{"compound": "cleavage of Si₂H₆* into SiH₃SiH₂* and H* on NiSi(111) with Ni/Si termination and 1.9 preadsorbed Cp per nm²", "system": "surface cell area 1.54 nm²", "method": "rev-vdW-DF2", "remark": "getting through the layer probably has a higher barrier", "stretched Si-H bond length in the TS geometry (bond breaking) [angstrom]": 1.91, "ν‡ (magnitude of the imaginary frequency, fixed slab) [cm^-1]": 117, "net atomic Bader charges summed over the adsorbate in the transition state [e]": -0.44, "zero-point energy correction to the forward activation energy [eV]": -0.07}
{"compound": "reaction SiH₄* → SiH₃* + H* on Si-terminated tetragonal WSi₂(112) precovered with 4.8 CH₃ per nm²", "system": "surface cell area 1.24 nm²", "method": "rev-vdW-DF2", "remark": "the saddle is mainly another motion than the bond's breaking", "stretched Si-H bond length in the TS geometry (bond breaking) [angstrom]": 1.55, "ν‡ (magnitude of the imaginary frequency, fixed slab) [cm^-1]": 104, "net atomic Bader charges summed over the adsorbate in the transition state [e]": -0.02, "zero-point energy correction to the forward activation energy [eV]": 0.01}